Simulation summary

formula  space group  case  functional  remark  surface energy [J/m2]
RbPb₂F₅  Immm, no. 71  (011)-oriented surface  r²SCAN+rVV10  -  0.35
MnAl₂Si  P6₃/mmc, no. 194  (101̄1)-oriented surface  r2SCAN  -  1.54
SrAlIO₆  P3̄1c, no. 163  (101̄0)-oriented surface  r2SCAN  -  1.16
Ba₅Bi₂O₂  C2/m, no. 12  (100)-oriented surface  r²SCAN+rVV10  -  0.55
bis(pentafluorophenyl) telluride (C₁₂TeF₁₀)  P2₁, no. 4  (112̄)-oriented surface  r²SCAN+D4  -  0.10
GdZnIn  P6₃/mmc, no. 194  (112̄4)-oriented surface  r2SCAN  -  1.08
perovskite manganese titanate  -  (140)-oriented surface  r2SCAN  -  1.15
SmCuP2  I4/mmm  (112) surface  r2SCAN  perhaps lowered by a distortion  1.02
MgCoGa  Imma  (110) surface  PBEsol  -  1.47
Ba3SrO4  Amm2  (011) surface  r2SCAN  -  0.42
NaGaTe₂  I4/mcm, no. 140  (110)-oriented surface  r²SCAN+rVV10  may be polar  0.71
Ra3Bi2O6  I4/mmm  (101) surface  r2SCAN  -  0.31
Nb4FeP  I422  (103) surface  r2SCAN  -  2.59
HfNb6Mo2  C2/m  (001) surface  r2SCAN  -  2.44
cadmium tin phosphide chalcopyrite  -  (211)-oriented surface  r2SCAN  -  0.73
GdHg₃  P6₃/mmc, no. 194  (101̄0)-oriented surface  PBEsol  -  0.67